[r²SCAN+SOC] WNi4Cu (F-43m): density of states within about 0.2 eV of the Fermi energy = 0.897 states/eV per atom